First-principles data

At the r²SCAN+rVV10 level, a 2-atom Ta cluster on Cu(111) (lowest form found, unreacted with the surface) (remark: this method missed its lab check) shows an island binding energy per atom with respect to well-separated adatoms (> 0 if bound) of 1.16 eV, a dissociation energy for loss of one atom as an isolated adatom of 2.31 eV, an excess energy per atom relative to the bulk metal of 3.07 eV and a per-atom atomisation energy of the adsorbed cluster into gas-phase atoms, leaving the clean slab of 5.23 eV.